First-principles data

PBEsol on HSE06 geometries run on wurtzite AlN (space group P63mc), Re on Al's site, charge -1, spin 5/2, about C3v symmetry, nucleus: Al with 4 N at 1.89 Å, 5.14 Å from the atom with the most spin finished: e²qQ/h of ²⁷Al = 0.72 MHz, N↑ − N↓ in the atom's Voronoi cell = 0.005 electrons
DD-PBE0 on HSE06 geometries run on α-Al2O3 (space group R-3c), Ga on Al's site next to N on O's site, charge +2, spin 1/2, about C1 symmetry, nucleus: Al with 6 O at 1.84 to 2.04 Å, 2.88 Å from the atom with the most spin finished: e²qQ/h of ²⁷Al = 6.37 MHz, N↑ − N↓ in the atom's Voronoi cell = 0.008 electrons